DFT results

r2SCAN meta-GGA run on Pt6InAs [P4/mmm, #123] finished: Im ε_inter at ħω = 3 eV = 23, Im ε_inter at ħω = 5 eV = 8.1
r2SCAN meta-GGA run on CaGdNi2P2 [P63/mmc, #194] finished: real part of the dielectric constant at a wavelength of 633 nm = 2.6, ε_2 at 633 nm = 12